First-principles data

Crystal	Space group	System	Theory	Remark	Result
ZrSnS4	Imma, orthorhombic	neutral sulfur vacancy (next to 1 Sn and 2 Zr), 24-atom cell	PBE	-	total magnetic moment per cell 0.000 μ_B; max. atomic spin moment ms 0.000 μ_B
double perovskite Sr2ZnMoO6	I4/m, tetragonal	neutral strontium vacancy, 30-atom cell	PBE	-	total magnetic moment per cell 0.023 μ_B; max. atomic spin moment ms 0.026 μ_B
CdZnTe2	P3m1, trigonal	aluminum on the zinc site, 1 in 9	PBE	doubtful	total magnetic moment per cell 0.231 μ_B; max. atomic spin moment ms 0.023 μ_B
hexagonal LaCl3	-	neutral hydrogen interstitial, 24-atom cell	PBE	doubtful	total magnetic moment per cell 0.237 μ_B; max. atomic spin moment ms 0.076 μ_B
SmSI-type HfNCl	-	oxygen on the chlorine site, under +1.6% of biaxial strain in the (0001) plane (on the ordered crystal's own axes), 25% O	LDA	-	total magnetic moment per cell 1 μ_B; max. atomic spin moment ms 0.414 μ_B
SnGe3Si2N8	Pm	neutral N vacancy (site 2 of 8), 28-atom cell	optB88-vdW	doubtful	total magnetic moment per cell 0.369 μ_B; max. atomic spin moment ms 0.067 μ_B
monoclinic ZrO2	P2_1/c, monoclinic	niobium on the zirconium site, 25% Nb	PBE	-	total magnetic moment per cell 1 μ_B
Sr2BN2Br	R-3m, rhombohedral	neutral nitrogen vacancy, 24-atom cell	LDA	-	total magnetic moment per cell 0.911 μ_B; max. atomic spin moment ms 0.051 μ_B
GeSi4	Cm	neutral Si vacancy (site 7 of 8), 30-atom cell	PBE	doubtful: the moment doesn't fit the electron count, so bands are partly filled on this k-mesh	total magnetic moment per cell 0.517 μ_B; max. atomic spin moment ms 0.107 μ_B
LiCl	Immm, orthorhombic	sulfur on the chlorine site, under +1.6% of biaxial strain in the (110) plane, 1 in 16	PBEsol	-	total magnetic moment per cell 1 μ_B; max. atomic spin moment ms 0.522 μ_B
SnSi2O6	C2	Al substituting for Sn, 1 in 4	mBJ	-	total magnetic moment per cell 1 μ_B; max. atomic spin moment ms 0.229 μ_B
Al4P3As	Amm2, orthorhombic	neutral phosphorus vacancy (site 1 of 2), 32-atom cell	PBEsol	doubtful	total magnetic moment per cell 0.324 μ_B; max. atomic spin moment ms 0.029 μ_B
willemite-II Si3N4	-	neutral silicon on the nitrogen site, 28-atom cell	PBE	-	total magnetic moment per cell 1 μ_B; max. atomic spin moment ms 0.719 μ_B
GeSi3O8	P-4, tetragonal	antimony on the silicon site (site 2 of 2), 1 in 6	PBE	-	total magnetic moment per cell 1 μ_B; max. atomic spin moment ms 0.124 μ_B
LiIO3	P3, trigonal	neutral fluorine interstitial, 30-atom cell	TPSS	-	total magnetic moment per cell 0.998 μ_B; max. atomic spin moment ms 0.119 μ_B
MgZnO2	R-3m, rhombohedral	neutral magnesium vacancy, 28-atom cell	PBE	doubtful	total magnetic moment per cell 1.99 μ_B
CrSiTe3	R-3, rhombohedral	bismuth on the silicon site, 1 in 6	LDA	doubtful: the moment doesn't fit the electron count, so bands are partly filled on this k-mesh	total magnetic moment per cell 17.88 μ_B; max. atomic spin moment ms 3.483 μ_B
PbBi2TiO6	R3, rhombohedral	neutral lithium interstitial, 30-atom cell	PBE	-	total magnetic moment per cell 0.999 μ_B; max. atomic spin moment ms 0.117 μ_B
Zn4SeS3	P-43m	Fe substituting for Zn, 1 in 16	PBEsol	doubtful	total magnetic moment per cell 4.001 μ_B
beta-NaFeO2-type MgSiN2	-	neutral nitrogen vacancy (site 2 of 2), 32-atom cell	r2SCAN	-	total magnetic moment per cell 1 μ_B; max. atomic spin moment ms 0.155 μ_B
cuprite Cu2O	-	neutral native oxygen interstitial, 24-atom cell	PBE	-	total magnetic moment per cell 1.947 μ_B; max. atomic spin moment ms 0.375 μ_B
Li3Cl2Br	C2/m	Se substituting for Br, 1 in 5	r2SCAN	-	total magnetic moment per cell 1 μ_B; max. atomic spin moment ms 0.471 μ_B
InGaS3	Cm, monoclinic	titanium on the gallium site, 25% Ti	PBE	-	total magnetic moment per cell 0.969 μ_B; max. atomic spin moment ms 0.605 μ_B
Si6C5Ge	R3	neutral Si vacancy (site 1 of 4), 24-atom cell	PBEsol	doubtful: the moment doesn't fit the electron count, so bands are partly filled on this k-mesh	total magnetic moment per cell 1.172 μ_B; max. atomic spin moment ms 0.135 μ_B
chalcopyrite BeSiAs2	I-42d	neutral As vacancy, 32-atom cell	r²SCAN+D3(BJ)	-	total magnetic moment per cell 0.999 μ_B; max. atomic spin moment ms 0.136 μ_B
wurtzite GaN	-	neutral native nitrogen interstitial, 36-atom cell	PBE	-	total magnetic moment per cell 1 μ_B; max. atomic spin moment ms 0.210 μ_B
Heusler TiCo2Sn	-	neutral tin on the titanium site, 32-atom cell	PBEsol	-	total magnetic moment per cell 14.39 μ_B; max. atomic spin moment ms 0.991 μ_B
HfZrO4	P-4m2	neutral Hf vacancy, 24-atom cell	PBE	-	total magnetic moment per cell 4 μ_B; max. atomic spin moment ms 0.672 μ_B
SnSi4C5	R3m, rhombohedral	neutral silicon vacancy (site 2 of 4), 40-atom cell	PBEsol	doubtful	total magnetic moment per cell 0.231 μ_B; max. atomic spin moment ms 0.094 μ_B
Bi4S3Te3	-	phosphorus on the sulfur site (3-fold site) in a sheet, 1 in 6	r2SCAN	-	total magnetic moment per cell 1 μ_B; max. atomic spin moment ms 0.262 μ_B
Sn2Se3S	-	vanadium on the tin site (next to 6 Se) in a sheet, 1 in 12	r2SCAN	doubtful	total magnetic moment per cell 1 μ_B
CdMgSSe	R3m, rhombohedral	neutral hydrogen interstitial, 28-atom cell	mBJ	doubtful	total magnetic moment per cell 0.000 μ_B; max. atomic spin moment ms 0.000 μ_B